{"compound": "ZrCu2P2 (0001) surface", "space_group": "P-3m1, trigonal", "system": "top layer Cu, then P", "method": "r2SCAN meta-GGA", "outer atoms move out from slab middle (Cu) [Å]": -0.36}
{"compound": "In7GaO12", "space_group": "C2/c, monoclinic", "system": "O monovacancy, at (0.13, 0.37, 0.04), Wyckoff 8f", "method": "r²SCAN with HSE06 band edges", "remark": "further charges may be stable", "transition level above valence band (+2/+1) [eV]": 2.56, "transition level below conduction band (+2/+1) [eV]": 0.10}